Q: What does HSE06 give for Mg2Nb2Ti in I4/mmm?
A: The density of states within about 0.2 eV of the Fermi level is 0.655 states/eV per atom.